DFT results

Calculations on ordered Hg0.2Cd0.8Se (I-4) with DFT-LDA yield a mean atomic volume of 27.9 Å³/atom. Calculations on Cd6ZnS2Se5 (R3m) with Stillinger-Weber (force field) yield a mean atomic volume of 26.1 Å³/atom.